DFT results

Formula  Space group  System  Functional  Remark  Result
InAl₃P₄  P4̄3m, #215  interstitial tantalum, chemically ordered alloy  r²SCAN with HSE06 band edges  a lower state may be missing; spin-orbit coupling matters here, and is left out; less sure for a partly filled d or f shell; the host's gap may be too narrow  (2+/1+) CTL above the VBM 1.26 eV; (2+/1+) CTL below the CBM 1.14 eV; (1+/0) CTL above the VBM 1.80 eV; (1+/0) CTL below the CBM 0.61 eV
monoclinic ZrO2  P21/c  Mg on Zr's site next to N on O's site, charge 0, spin 1/2, on the O site with 3 Zr at a mean 2.09 Å, about C1 symmetry, nucleus: Zr with 6 O at 2.11 to 2.22 Å and 1 N at 2.24 Å, 2.24 Å from the atom with the most spin  hybrid DFT (HSE06)  the isotropic part is numerically unsure by about 3 MHz; the isotropic part lacks core polarization  ⁹¹Zr isotropic hyperfine coupling constant 15.1 MHz
monoclinic HfO2  P21/c  C on O's site next to Ti on Hf's site, charge -1, spin 1/2, on the O site with 4 Hf at a mean 2.20 Å, about C1 symmetry, nucleus: O with 3 Hf at 2.04 to 2.15 Å, 2.93 Å from the atom with the most spin  hybrid DFT (HSE06)  this charge is never the stable one  spin-up minus spin-down p occupation in the atom's PAW sphere 0.019 electrons
amorphous Ga-Zn oxide (Ga:Zn = 5:1)  -  Ga atom (bonded to 4 O; 2.14 Å from the defect) at an O vacancy with one H 2.1 Å away (charge -1; as H on metal; the missing O was bonded to 3 Ga; the metals nearest to the vacant site are Ga at 1.5 Å, Ga at 1.6 Å, Ga at 2.1 Å, Ga at 3.2 Å and Zn at 3.3 Å)  HSE06 on r²SCAN geometries  such values missed their lab check; a learned potential made the glass; metals trap two of the electrons  ⁷¹Ga C_Q 28.4 MHz
theta-Al₂O₃  -  hydrogen–vacancy complex (Hᵢ–V_O), charge 0, spin 1/2, on the O site with 3 Al at a mean 1.79 Å, about Cs symmetry, nucleus: Al with 6 O at 1.85 to 2.00 Å, 3.25 Å from the atom with the most spin, mean of 2 alike  r²SCAN on HSE06 geometries  this charge is never the stable one  ²⁷Al C_Q 2.72 MHz; Voronoi atomic spin population ρ 0.005 electrons
Si DB with Si_2O backbonding near the HfSiO₄/Si(001) interface  -  0.6 Å into the Si from interface 2, the lower (001) face of Si against HfSiO4, total charge 0, reaction: Si-H + HF → Si-F + H2  DFT (r2SCAN)  one path at one site in one model; an end point may not be fully relaxed; more than one step, with one saddle converged; HSE06 and r2SCAN have different tops; not checked against measurements  forward barrier height 1.40 eV; back-reaction barrier, E_b,rev 2.18 eV
grain boundary diffusion of Zn along the Σ5 (210)[001] symmetric tilt grain boundary in fcc Rh  -  -  RPBE  the same calculation in r2SCAN missed its lab check  activation enthalpy of diffusion in the [001] direction, including any defect formation enthalpy 1.63 eV; activation enthalpy of diffusion in the [12̄0] direction, including any defect formation enthalpy 2.03 eV; activation energy difference relative to bulk diffusion, along the easiest direction -1.61 eV; minimum Q_gb plus segregation energy, relative to lattice diffusion -1.85 eV
ZB GaAs  -  vacancy–tin complex (V_As–Sn_Ga), charge +1, spin 1/2, about Cs symmetry, nucleus: As with 4 Ga at 2.44 to 2.50 Å, 2.5 Å from the atom with the most spin  DD-PBE0 on HSE06 geometries  this charge is never the stable one; the isotropic part lacks core polarization  ⁷⁵As isotropic hfcc 115 MHz; axial hyperfine interaction parameter b for ⁷⁵As (where A∥ = a + 2b) 13.6 MHz